Computed values

ωB97X-D3(BJ) gives the transition state of the gas-phase ligand exchange SiH2I2 + SiF4 → SiHFI2 + SiHF3 (singlet path) a distance between the Si and H atoms of the bond being made of 1.61 Å and a Mayer bond order of the forming Si-H bond of 0.53. hybrid DFT (HSE06) gives Ni incorporated on the Ge sublattice in rutile GeO2 (P4_2/mnm) (charge -2, spin 1, about D2h symmetry, nucleus: Ni with 6 O at 1.99 to 2.01 Å, part of the defect and with the most spin) (remark: transition-metal guests' couplings missed their lab check; much of the isotropic part may be the PAW potential's error; the orbital term is left out, and may be large) a ⁶¹Ni principal hyperfine coupling constant of smallest magnitude of 66.4 MHz, an intermediate-magnitude principal value of the ⁶¹Ni hyperfine tensor of 73.3 MHz, a ⁶¹Ni A-tensor principal value of greatest magnitude of 78.4 MHz and a ⁶¹Ni core-polarisation contact hyperfine term of 85.9 MHz. DFT (r2SCAN) predicts that an In atom (bonded to 6 O; 3.79 Å from the defect) at an O vacancy holding one H (charge -1; as H on metal; the missing O was bonded to 3 In; nearest metals In at 1.8 Å, In at 2.1 Å, In at 2.7 Å, In at 3.5 Å and In at 3.6 Å) in amorphous In-Zn-O with In:Zn = 2:1 (remark: such values missed their lab check, which had only other elements; a learned potential made the glass; it may ionize in a larger cell; metals trap two of the electrons, and in HSE06 such forms are almost never as stable as charge +1) has a ¹¹⁵In NQCC (C_Q) of -126 MHz and an electric field gradient asymmetry parameter of 0.58. r2SCAN+rVV10 gives wurtzite AlN co-doped with Mg (8.33% of cation sites) and Zr (8.33% of cation sites) ((0001) thin film, +3% epitaxial strain, one Al40Mg4Zr4N48 SQS supercell, lowest unconstrained path found for ferroelectric switching of 48 f.u.) a volume per cation site at the transition state of 22.49 Å³, a c/a ratio at the transition state of 1.486 and a calculated VBM–CBM gap (at the transition state) of 2.60 eV. RPBE//rev-vdW-DF2 predicts that WBr adsorbed on Si-terminated tetragonal WSi2(112) precovered with 14.5 Si per nm² (1.24 nm² cell) (remark: the same calculation in rev-vdW-DF2 missed its lab check on clean surfaces; the surface itself rearranges; the layer rearranges into a lower form than its reference; the search may have missed a lower arrangement of the layer) has a ΔEf (vs. W(s), HBr(g), H2(g)) of -0.51 eV and an E_ads − E_ads(clean surface), positive if weaker of 0.54 eV. HSE06 (partly with r2SCAN force constants) + T-matrix gives a Zn interstitial in zinc-blende Ge0.5Si0.5 (ordered host, defect in charge state 0) (remark: not checked against measurements; from a small supercell, whose images affect the defect strongly; the real, disordered material conducts heat much less well) a lowest phonon scattering resonance frequency (sharp or broad) from phase-shift analysis of 2.3 THz. rev-vdW-DF2 gives the CCHCH2CHCCHCHCO/Pt(111) adsorption system a closest C(ads)–Pt(surf) contact of 1.96 Å, a length of the longest C-C bond within the adsorbed species of 1.53 Å and a r(C–O) within the adsorbate of 1.20 Å. PBEsol ΔSCF on r2SCAN+rVV10 geometries predicts that a C atom (in C5H7O2; bonded to 3 H and C; one of 2 alike) of reacted acetylacetone (enol) (split into C5H7O2 (on Si) and H (on Si)) on unpassivated Si(111) surface in the 2×2 adatom–rest-atom structure (surface concentration Γ = 0.65 nm⁻²) (remark: not checked against measurements; the real surface's full reconstruction is left out; other products may be lower; less sure, as electrons probably drifted into a level that the hole pulls down) has a C 1s binding energy shift referenced to gas-phase 2,4-pentanedione (C bonded to 3 H and C), mean over 2 such atoms of -0.95 eV.